Computed values

GeO2 in I41/amd
functional: DFT-HSE06
calculated smallest direct gap: 5.102 eV
experiment: GeO2 (rutile, P42/mnm): band gap = 4.68 eV

MgCd2Zn2S5 in Imm2, +1% biaxial strain in the (001) plane
functional: DFT-r2SCAN
calculated smallest direct gap: 2.189 eV